Calculated properties

layered hexagonal (held flat) Al0.67Sc0.33N with Y on 16.7% of the cation sites, clamped to the wurtzite phase's (0001) plane at -1% biaxial strain, one quasi-random Al24Sc16Y8N48 cell / HSE06 on r2SCAN+rVV10 geometries (remark: not checked against measurements) / energy of the highest occupied state measured from the wurtzite film's, with the anions as the common reference: 1.13 eV / CBM relative to the wurtzite film's CBM (anion-aligned): -0.87 eV